{"compound": "CdNi₄Sc", "space_group": "F4̄3m", "method": "mBEEF", "calculated VBM–CBM gap [eV]": 0.00}
{"compound": "Br₄KRb₂Tl", "space_group": "P2/m", "method": "DFT (LDA)", "calculated VBM–CBM gap [eV]": 3.37}